Calculated properties

We ran r2SCAN+U on Ni(VO)2(PO4)2·4H2O [I4/m] and found that its calculated Eg (direct) is 2.33 eV.
When (NH4)2NaAlF6 [Fm-3m] is calculated with r²SCAN, the calculated Eg (direct) is 7.63 eV.